Relaxed structures from a DFT study of NH2 adsorbed on Ru(10-15) precovered with 1.8 acac per nm²

They can include metastable forms and reference structures, such as a clean host or a free molecule. Learned potentials proposed many of the starting structures, and made any amorphous part.

A slab (C15H23NO6Ru100), relaxed in rev-vdW-DF2 with the first 50 atoms held:
145
Lattice="14.2115 0 0 -6.4626 11.9131 0 0 0 25" pbc="T T F"
Ru 7.378 0.919 6
Ru 6.086 3.301 6
Ru 4.793 5.684 6
Ru 3.501 8.067 6
Ru 2.208 10.449 6
Ru 0.273 0.148 6.134
Ru -1.02 2.53 6.134
Ru -2.312 4.913 6.134
Ru -3.605 7.296 6.134
Ru -4.897 9.678 6.134
Ru 4.793 1.058 6.803
Ru 3.501 3.441 6.803
Ru 2.208 5.824 6.803
Ru 0.916 8.206 6.803
Ru -0.377 10.589 6.803
Ru 11.899 0.287 6.937
Ru 10.607 2.67 6.937
Ru 9.314 5.053 6.937
Ru 8.022 7.435 6.937
Ru 6.729 9.818 6.937
Ru 2.208 1.198 7.607
Ru 0.916 3.581 7.607
Ru -0.377 5.963 7.607
Ru -1.669 8.346 7.607
Ru -2.962 10.729 7.607
Ru 9.314 0.427 7.741
Ru 8.022 2.81 7.741
Ru 6.729 5.192 7.741
Ru 5.437 7.575 7.741
Ru 4.144 9.957 7.741
Ru -0.377 1.338 8.411
Ru -1.669 3.72 8.411
Ru -2.962 6.103 8.411
Ru -4.254 8.485 8.411
Ru -5.547 10.868 8.411
Ru 6.729 0.567 8.544
Ru 5.437 2.949 8.544
Ru 4.144 5.332 8.544
Ru 2.852 7.714 8.544
Ru 1.559 10.097 8.544
Ru 11.25 1.477 9.214
Ru 9.957 3.86 9.214
Ru 8.665 6.242 9.214
Ru 7.372 8.625 9.214
Ru 6.08 11.008 9.214
Ru 4.144 0.706 9.348
Ru 2.852 3.089 9.348
Ru 1.559 5.471 9.348
Ru 0.267 7.854 9.348
Ru -1.026 10.237 9.348
Ru 8.675 1.619 10.018
Ru 7.381 4 10.015
Ru 6.086 6.381 10.021
Ru 4.805 8.777 10.025
Ru 3.501 11.143 10.013
Ru 1.571 0.853 10.124
Ru 0.279 3.239 10.127
Ru -1.011 5.617 10.125
Ru -2.313 7.997 10.11
Ru -3.599 10.381 10.123
Ru 6.083 1.748 10.796
Ru 4.781 4.147 10.794
Ru 3.498 6.523 10.772
Ru 2.203 8.897 10.783
Ru 0.909 11.289 10.784
Ru 13.178 0.979 10.947
Ru 11.893 3.37 10.944
Ru 9.309 8.125 10.946
Ru 10.586 5.751 10.954
Ru 8.005 10.507 10.962
Ru 3.483 1.889 11.614
Ru 0.9 6.655 11.64
Ru -0.419 9.04 11.614
Ru 10.569 1.104 11.725
Ru 9.288 3.489 11.723
Ru 2.203 4.281 11.658
Ru 7.997 5.872 11.714
Ru 6.709 8.254 11.719
Ru 5.421 10.64 11.746
Ru -1.664 11.416 11.66
Ru -0.434 4.453 12.324
Ru -1.7 6.792 12.315
Ru -2.987 9.166 12.324
Ru -4.268 11.513 12.318
Ru 0.892 1.991 12.356
Ru 7.949 1.233 12.491
Ru 6.71 3.64 12.459
Ru 5.361 5.988 12.495
Ru 4.12 8.404 12.457
Ru 2.789 10.75 12.473
Ru 12.563 2.24 13.145
Ru 11.29 4.601 13.119
Ru 10.022 6.977 13.142
Ru 8.73 9.328 13.11
Ru 7.446 11.767 13.152
Ru 5.497 1.378 13.289
Ru 4.164 3.86 13.288
Ru 2.905 6.163 13.319
Ru 1.581 8.546 13.283
Ru 0.325 10.995 13.332
O 0.697 1.395 14.433
N 4.566 2.48 14.78
H 1.005 4.008 14.821
O 10.216 5.492 14.784
O 8.876 7.97 14.765
C -0.277 2.261 14.876
H 6.135 8.117 14.947
O 6.414 11.341 14.897
H -2.371 9.428 14.994
H 3.756 11.572 15.02
H 9.169 3.069 15.1
H 3.721 2.031 15.154
O 2.553 6.615 15.204
H 0.078 6.978 15.182
C 0.578 7.951 15.206
C 12.179 0.443 15.303
C 12.651 1.782 15.334
C 2.039 7.887 15.265
O 0.072 10.322 15.262
C -0.283 9.067 15.353
C 0.28 3.521 15.493
C 8.014 7.351 15.521
H 5.158 2.799 15.552
C 9.222 5.144 15.555
H -2.021 7.78 15.619
H -0.52 4.237 15.73
C -1.73 8.837 15.675
C 10.817 0.113 15.833
H 3.864 8.918 15.757
H 12.044 2.499 15.891
C 8.2 6.023 15.938
C 6.771 8.1 15.858
C 9.208 3.716 15.996
C 2.835 8.828 16.132
H 6.994 9.152 16.091
H 10.285 0.991 16.218
H 2.371 9.822 16.159
H 0.81 3.261 16.428
H 10.144 3.484 16.53
H 8.356 3.489 16.648
H 7.428 5.612 16.588
H 4.449 11.268 16.626
H 6.205 7.627 16.67
H -1.919 9.213 16.695
H 2.871 8.421 17.16

A slab (C15H23NO6Ru100), relaxed in rev-vdW-DF2 with the first 50 atoms held:
145
Lattice="14.2115 0 0 -6.4626 11.9131 0 0 0 25" pbc="T T F"
Ru 7.378 0.919 6
Ru 6.086 3.301 6
Ru 4.793 5.684 6
Ru 3.501 8.067 6
Ru 2.208 10.449 6
Ru 0.273 0.148 6.134
Ru -1.02 2.53 6.134
Ru -2.312 4.913 6.134
Ru -3.605 7.296 6.134
Ru -4.897 9.678 6.134
Ru 4.793 1.058 6.803
Ru 3.501 3.441 6.803
Ru 2.208 5.824 6.803
Ru 0.916 8.206 6.803
Ru -0.377 10.589 6.803
Ru 11.899 0.287 6.937
Ru 10.607 2.67 6.937
Ru 9.314 5.053 6.937
Ru 8.022 7.435 6.937
Ru 6.729 9.818 6.937
Ru 2.208 1.198 7.607
Ru 0.916 3.581 7.607
Ru -0.377 5.963 7.607
Ru -1.669 8.346 7.607
Ru -2.962 10.729 7.607
Ru 9.314 0.427 7.741
Ru 8.022 2.81 7.741
Ru 6.729 5.192 7.741
Ru 5.437 7.575 7.741
Ru 4.144 9.957 7.741
Ru -0.377 1.338 8.411
Ru -1.669 3.72 8.411
Ru -2.962 6.103 8.411
Ru -4.254 8.485 8.411
Ru -5.547 10.868 8.411
Ru 6.729 0.567 8.544
Ru 5.437 2.949 8.544
Ru 4.144 5.332 8.544
Ru 2.852 7.714 8.544
Ru 1.559 10.097 8.544
Ru 11.25 1.477 9.214
Ru 9.957 3.86 9.214
Ru 8.665 6.242 9.214
Ru 7.372 8.625 9.214
Ru 6.08 11.008 9.214
Ru 4.144 0.706 9.348
Ru 2.852 3.089 9.348
Ru 1.559 5.471 9.348
Ru 0.267 7.854 9.348
Ru -1.026 10.237 9.348
Ru 8.668 1.618 10.016
Ru 7.375 4.011 10.01
Ru 6.089 6.388 10.018
Ru 4.79 8.774 10.01
Ru 3.513 11.157 10.027
Ru 1.574 0.851 10.124
Ru 0.274 3.229 10.126
Ru -1.023 5.611 10.124
Ru -2.303 8 10.129
Ru -3.593 10.38 10.126
Ru 6.084 1.752 10.79
Ru 4.775 4.149 10.797
Ru 3.501 6.526 10.782
Ru 2.202 8.916 10.782
Ru 0.914 11.294 10.769
Ru 11.894 3.354 10.922
Ru 10.586 5.754 10.927
Ru 9.314 8.127 10.947
Ru 8.007 10.518 10.943
Ru 13.173 0.978 10.976
Ru 3.48 1.899 11.615
Ru 2.187 4.289 11.646
Ru 0.886 6.638 11.607
Ru 10.594 1.129 11.717
Ru 9.271 3.491 11.709
Ru 8.002 5.894 11.719
Ru 6.694 8.256 11.726
Ru -0.39 9.031 11.652
Ru -1.675 11.425 11.65
Ru 5.412 10.652 11.75
Ru 0.883 2.053 12.318
Ru -0.416 4.403 12.324
Ru -1.703 6.788 12.318
Ru -2.958 9.151 12.319
Ru -4.305 11.579 12.352
Ru 7.939 1.244 12.489
Ru 6.709 3.642 12.457
Ru 5.38 5.992 12.484
Ru 4.093 8.408 12.461
Ru 2.827 10.789 12.455
Ru 11.208 4.54 13.103
Ru 8.732 9.316 13.127
Ru 12.582 2.257 13.159
Ru 10.039 6.95 13.157
Ru 7.467 11.711 13.158
Ru 5.505 1.393 13.283
Ru 4.146 3.879 13.292
Ru 2.914 6.185 13.314
Ru 1.55 8.577 13.291
Ru 0.28 10.982 13.298
O -4.909 11.738 14.436
H 9.307 2.249 14.713
N 4.596 2.503 14.778
H -2.514 10.658 14.789
O 6.556 10.956 14.844
H 8.363 4.002 14.854
H 5.372 8.584 14.946
C -4.671 10.461 14.883
H -0.405 5.963 15.035
C 11.284 3.109 15.145
H 1.024 4.888 15.096
C 10.044 5.391 15.123
H 7.929 5.705 15.092
H 3.768 2.041 15.173
O 12.488 2.538 15.158
C 11.225 4.556 15.25
O 10.206 6.717 15.179
C 7.088 9.831 15.227
O 0.567 10.64 15.225
O 2.777 6.791 15.301
C 1.468 7.004 15.296
C 1.43 9.591 15.304
C 8.486 9.59 15.321
H 10.518 1.143 15.398
C 10.133 2.171 15.437
C 8.634 4.918 15.393
H -0.264 8.262 15.386
C 0.831 8.283 15.354
H 3.295 10.692 15.385
H 5.201 2.83 15.536
C 0.575 5.804 15.507
C -3.292 10.26 15.46
H -2.069 5.056 15.569
C 6.134 8.785 15.72
H -3.096 9.197 15.657
H 8.8 8.677 15.831
C 2.755 9.909 15.941
H 6.642 7.846 15.972
H 3.377 9.011 16.004
H 9.729 2.367 16.444
H -3.222 10.812 16.416
H 8.522 4.734 16.477
H 0.428 5.656 16.592
H 5.609 9.17 16.609
H 2.562 10.289 16.962

A slab (C15H23NO6Ru100), relaxed in rev-vdW-DF2 with the first 50 atoms held:
145
Lattice="14.2115 0 0 -6.4626 11.9131 0 0 0 25" pbc="T T F"
Ru 7.378 0.919 6
Ru 6.086 3.301 6
Ru 4.793 5.684 6
Ru 3.501 8.067 6
Ru 2.208 10.449 6
Ru 0.273 0.148 6.134
Ru -1.02 2.53 6.134
Ru -2.312 4.913 6.134
Ru -3.605 7.296 6.134
Ru -4.897 9.678 6.134
Ru 4.793 1.058 6.803
Ru 3.501 3.441 6.803
Ru 2.208 5.824 6.803
Ru 0.916 8.206 6.803
Ru -0.377 10.589 6.803
Ru 11.899 0.287 6.937
Ru 10.607 2.67 6.937
Ru 9.314 5.053 6.937
Ru 8.022 7.435 6.937
Ru 6.729 9.818 6.937
Ru 2.208 1.198 7.607
Ru 0.916 3.581 7.607
Ru -0.377 5.963 7.607
Ru -1.669 8.346 7.607
Ru -2.962 10.729 7.607
Ru 9.314 0.427 7.741
Ru 8.022 2.81 7.741
Ru 6.729 5.192 7.741
Ru 5.437 7.575 7.741
Ru 4.144 9.957 7.741
Ru -0.377 1.338 8.411
Ru -1.669 3.72 8.411
Ru -2.962 6.103 8.411
Ru -4.254 8.485 8.411
Ru -5.547 10.868 8.411
Ru 6.729 0.567 8.544
Ru 5.437 2.949 8.544
Ru 4.144 5.332 8.544
Ru 2.852 7.714 8.544
Ru 1.559 10.097 8.544
Ru 11.25 1.477 9.214
Ru 9.957 3.86 9.214
Ru 8.665 6.242 9.214
Ru 7.372 8.625 9.214
Ru 6.08 11.008 9.214
Ru 4.144 0.706 9.348
Ru 2.852 3.089 9.348
Ru 1.559 5.471 9.348
Ru 0.267 7.854 9.348
Ru -1.026 10.237 9.348
Ru 8.671 1.621 10.02
Ru 7.381 4.002 10.016
Ru 6.085 6.38 10.023
Ru 4.804 8.775 10.024
Ru 3.501 11.147 10.017
Ru 1.57 0.851 10.125
Ru 0.278 3.238 10.127
Ru -1.012 5.618 10.124
Ru -2.307 7.998 10.112
Ru -3.599 10.38 10.122
Ru 6.083 1.746 10.793
Ru 4.781 4.144 10.794
Ru 3.504 6.527 10.769
Ru 2.21 8.905 10.776
Ru 0.91 11.287 10.771
Ru 13.175 0.979 10.945
Ru 11.893 3.372 10.939
Ru 9.313 8.123 10.945
Ru 10.582 5.747 10.956
Ru 8.005 10.511 10.959
Ru 3.479 1.887 11.612
Ru 0.903 6.653 11.637
Ru -0.4 9.04 11.629
Ru 10.563 1.101 11.73
Ru 9.288 3.492 11.724
Ru 2.194 4.274 11.653
Ru 7.994 5.876 11.721
Ru 6.707 8.252 11.726
Ru 5.417 10.64 11.745
Ru -1.673 11.417 11.656
Ru -0.434 4.452 12.324
Ru -1.695 6.793 12.318
Ru -2.975 9.165 12.32
Ru -4.27 11.515 12.317
Ru 0.888 1.986 12.359
Ru 7.942 1.219 12.496
Ru 6.71 3.636 12.461
Ru 5.36 5.981 12.493
Ru 4.148 8.401 12.452
Ru 2.801 10.779 12.468
Ru 12.555 2.241 13.142
Ru 11.292 4.593 13.116
Ru 8.736 9.329 13.101
Ru 7.433 11.761 13.15
Ru 10.024 6.997 13.155
Ru 5.495 1.377 13.285
Ru 4.151 3.856 13.284
Ru 2.858 6.135 13.294
Ru 1.607 8.565 13.294
Ru 0.262 10.976 13.326
O 0.677 1.38 14.437
N 4.572 2.483 14.779
H 1 3.985 14.835
O 10.241 5.505 14.762
O 9.109 8.083 14.813
C -0.295 2.25 14.878
H -1.319 7.979 14.949
O 6.369 11.333 14.887
H 3.701 11.661 14.926
H 3.734 2.03 15.162
H 8.994 3.222 15.208
C 0.571 8.989 15.166
O 0.058 10.252 15.151
C 12.141 0.444 15.286
C 12.629 1.776 15.332
O 2.522 6.515 15.287
C 2.869 7.78 15.424
C 1.994 8.903 15.432
H 4.686 8.988 15.424
H 5.171 2.805 15.543
C 0.267 3.505 15.502
H 0.038 6.911 15.455
H 4.95 7.217 15.493
C -0.405 7.91 15.561
H 2.48 9.859 15.639
H -0.528 4.229 15.732
C 9.344 5.264 15.672
C 10.759 0.133 15.78
C 8.473 7.614 15.843
C 4.304 8.039 15.828
H 12.024 2.498 15.885
H 6.99 9.153 15.888
C 9.213 3.838 16.101
H 10.244 1.007 16.194
C 8.547 6.27 16.238
H 0.788 3.24 16.44
H 10.171 3.482 16.514
H 4.35 11.249 16.539
H -0.689 8.062 16.619
C 7.646 8.612 16.588
H 8.424 3.699 16.85
H 4.347 8.094 16.932
H 8.315 9.369 17.031
H 7.907 5.973 17.068
H 7.053 8.148 17.384

A slab (C15H23NO6Ru100), relaxed in rev-vdW-DF2 with the first 50 atoms held:
145
Lattice="14.2115 0 0 -6.4626 11.9131 0 0 0 25" pbc="T T F"
Ru 7.378 0.919 6
Ru 6.086 3.301 6
Ru 4.793 5.684 6
Ru 3.501 8.067 6
Ru 2.208 10.449 6
Ru 0.273 0.148 6.134
Ru -1.02 2.53 6.134
Ru -2.312 4.913 6.134
Ru -3.605 7.296 6.134
Ru -4.897 9.678 6.134
Ru 4.793 1.058 6.803
Ru 3.501 3.441 6.803
Ru 2.208 5.824 6.803
Ru 0.916 8.206 6.803
Ru -0.377 10.589 6.803
Ru 11.899 0.287 6.937
Ru 10.607 2.67 6.937
Ru 9.314 5.053 6.937
Ru 8.022 7.435 6.937
Ru 6.729 9.818 6.937
Ru 2.208 1.198 7.607
Ru 0.916 3.581 7.607
Ru -0.377 5.963 7.607
Ru -1.669 8.346 7.607
Ru -2.962 10.729 7.607
Ru 9.314 0.427 7.741
Ru 8.022 2.81 7.741
Ru 6.729 5.192 7.741
Ru 5.437 7.575 7.741
Ru 4.144 9.957 7.741
Ru -0.377 1.338 8.411
Ru -1.669 3.72 8.411
Ru -2.962 6.103 8.411
Ru -4.254 8.485 8.411
Ru -5.547 10.868 8.411
Ru 6.729 0.567 8.544
Ru 5.437 2.949 8.544
Ru 4.144 5.332 8.544
Ru 2.852 7.714 8.544
Ru 1.559 10.097 8.544
Ru 11.25 1.477 9.214
Ru 9.957 3.86 9.214
Ru 8.665 6.242 9.214
Ru 7.372 8.625 9.214
Ru 6.08 11.008 9.214
Ru 4.144 0.706 9.348
Ru 2.852 3.089 9.348
Ru 1.559 5.471 9.348
Ru 0.267 7.854 9.348
Ru -1.026 10.237 9.348
Ru 8.667 1.621 10.012
Ru 7.378 4.005 10.008
Ru 6.085 6.384 10.019
Ru 4.794 8.766 10.021
Ru 3.514 11.158 10.024
Ru 1.567 0.86 10.128
Ru 0.275 3.224 10.123
Ru -1.02 5.621 10.133
Ru -2.304 7.999 10.131
Ru -3.602 10.38 10.114
Ru 6.079 1.753 10.787
Ru 4.781 4.154 10.789
Ru 3.49 6.516 10.773
Ru 2.21 8.918 10.763
Ru 0.918 11.291 10.772
Ru 11.885 3.366 10.946
Ru 9.314 8.124 10.944
Ru 8.018 10.516 10.934
Ru 13.176 0.978 10.968
Ru 10.587 5.747 10.96
Ru 3.485 1.886 11.618
Ru 0.899 6.649 11.628
Ru -0.398 9.039 11.646
Ru 10.579 1.114 11.738
Ru 9.276 3.511 11.717
Ru 2.19 4.28 11.661
Ru 8.009 5.872 11.714
Ru 6.7 8.255 11.719
Ru 5.423 10.633 11.728
Ru -1.678 11.419 11.651
Ru 0.886 1.99 12.33
Ru -0.394 4.425 12.31
Ru -1.721 6.799 12.347
Ru -2.969 9.178 12.323
Ru -4.257 11.601 12.309
Ru 6.703 3.645 12.449
Ru 2.84 10.807 12.449
Ru 7.932 1.243 12.475
Ru 5.336 5.999 12.496
Ru 4.106 8.381 12.459
Ru 12.562 2.203 13.147
Ru 11.3 4.552 13.142
Ru 8.754 9.351 13.12
Ru 7.434 11.673 13.143
Ru 9.994 7.028 13.158
Ru 5.493 1.395 13.285
Ru 4.162 3.849 13.286
Ru 2.865 6.149 13.334
Ru 1.601 8.6 13.271
Ru 0.266 10.957 13.292
O 10.99 2.132 14.538
N 4.732 2.571 14.822
H 6.623 7.2 14.838
O -0.649 2.765 14.944
H 8.581 3.126 14.85
C 10.708 3.377 14.917
O 9.282 7.143 15.014
C 8.488 8.25 15.043
H -0.518 6.774 15.087
O 7.376 11.171 15.141
H 9.218 0.263 15.221
O 2.144 6.446 15.164
C 1.46 7.625 15.184
H 3.942 2.151 15.323
C 11.786 4.297 15.316
C -5.042 9.509 15.272
O 0.652 10.656 15.289
C -5.577 10.839 15.316
C 2.266 8.822 15.36
H 6.456 8.906 15.374
C 1.881 10.197 15.374
H 3.962 10.874 15.447
H 1.458 0.999 15.479
H 5.404 2.943 15.499
C 9.337 3.586 15.507
C 7.065 7.996 15.458
H -0.48 8.513 15.527
H 3.335 8.643 15.508
H -3.975 9.434 15.502
H -3.612 11.762 15.492
C -1.125 3.756 15.586
H 9.11 4.654 15.629
C 0.027 7.548 15.649
C 2.949 11.212 15.709
C 1.812 0.015 15.816
H -2.736 5.164 15.904
H 0.646 4.744 16.253
H 9.291 3.087 16.493
H 7.063 7.655 16.509
C -0.26 4.29 16.689
H 0.014 7.284 16.723
H 2.917 11.377 16.802
H -4.671 11.908 16.921
H 0.063 3.447 17.317
H -0.779 5.033 17.305
